Computed values

- rock-salt thulium nitride, (100) face, outermost layer TmN, subsurface TmN: DFT (r2SCAN) (remark: 4f levels left out) calculated band gap at the surface 0.40 eV
- CaGeF$_{6}$ (R-3, no. 148), (01-12) face, outermost layer F, subsurface 2 F: DFT (r2SCAN) calculated band gap at the surface 6.86 eV
- BaSnO$_{2}$ (P2$_{1}$/c, no. 14), (100) face, outermost layer Sn, subsurface O: DFT (r2SCAN) calculated band gap at the surface 1.30 eV
- SbAsTe3 (C2/m), (001) surface, ending in As over Te: r2SCAN+rVV10 calculated band gap at the surface 0.13 eV
- Cu$_{3}$VTe$_{3}$Se (R3m, no. 160), (11-20) face, outermost layer half a plane of Cu$_{2}$Te$_{2}$, subsurface CuVTeSe: DFT (r2SCAN) calculated band gap at the surface 0.65 eV
- CuMg$_{4}$O$_{5}$ (C2/m, no. 12), (401) face, outermost layer O, subsurface CuMg$_{4}$O$_{3}$: DFT (r2SCAN) calculated band gap at the surface 1.13 eV
- KCr$_{5}$S$_{8}$ (C2/m, no. 12), (010) face, outermost layer KCr$_{5}$S$_{8}$, subsurface KCr$_{5}$S$_{8}$: DFT (r2SCAN) calculated band gap at the surface 0.36 eV
- Rb$_{3}$W$_{2}$Cl$_{9}$ (P6$_{3}$/mmc, no. 194), (0001) face, outermost layer Rb, subsurface 3 Cl: r2SCAN+U+rVV10 calculated band gap at the surface 3.85 eV
- CsP$_{7}$ (Pbcm, no. 57), (100) face, outermost layer P, subsurface 2 P: r2SCAN+rVV10 calculated band gap at the surface 1.40 eV
- magnesium hydroxyfluoride (Pnma, no. 62), (100) face, outermost layer F, subsurface Mg: DFT (r2SCAN) calculated band gap at the surface 5.73 eV
- Ge$_{2}$ON$_{2}$ (Cmc2$_{1}$, no. 36), (110) face, outermost layer GeN, subsurface O: DFT (r2SCAN) calculated band gap at the surface 2.71 eV
- CdI2-type silicon disulfide, (0001) face, outermost layer S, subsurface Si: r2SCAN+rVV10 calculated band gap at the surface 1.70 eV
- KPdPS4 (P42/mnm), (112) surface, ending in half a plane of P over S: r2SCAN+rVV10 calculated band gap at the surface 0.59 eV
- La2CF2 (P-3m1), (01-12) surface, ending in LaF over C: DFT (r2SCAN) calculated band gap at the surface 1.04 eV
- BaRuO$_{4}$ (P2$_{1}$/c, no. 14), (001) face, outermost layer half a plane of O, subsurface Ba: DFT (r2SCAN) calculated band gap at the surface 0.57 eV
- Rb2KScF6 (I4/m), (112) surface, ending in 2 F over F: DFT (r2SCAN) calculated band gap at the surface 6.60 eV
- Y$_{4}$Zr$_{3}$O$_{12}$ (P-1, no. 2), (01-1) face, outermost layer O, subsurface O, O, O and O: DFT (r2SCAN) calculated band gap at the surface 4.17 eV
- C3H9AsN6O4 (P-1), (1-11) surface, ending in H over O: r2SCAN+rVV10 calculated band gap at the surface 4.59 eV
- indium disilicate (Fd-3m, no. 227), (110) face, outermost layer half a plane of InSi, subsurface 2 O: DFT (r2SCAN) calculated band gap at the surface 1.89 eV
- Ni3Sb4O6F6 (I-43m), (110) surface, ending in half a plane of Ni2F2 over Sb: r2SCAN+U calculated band gap at the surface 2.98 eV
- Ba$_{2}$CuO$_{3}$ (Immm, no. 71), (001) face, outermost layer BaO, subsurface CuO: DFT (r2SCAN) calculated band gap at the surface 0.94 eV
- Sr$_{2}$NdSbO$_{6}$ (P2$_{1}$/c, no. 14), (10-1) face, outermost layer O, subsurface O and O: DFT (r2SCAN) (remark: 4f levels left out) calculated band gap at the surface 3.05 eV
- Tl2CeP2S7 (P21/c), (001) surface, ending in S over S and Tl: r2SCAN+rVV10 calculated band gap at the surface 0.93 eV
- antifluorite dipotassium hexachloroplatinate, (110) surface plane, terminated by 2 Cl over K₂PtCl₂: r2SCAN+rVV10 calculated band gap at the surface 1.76 eV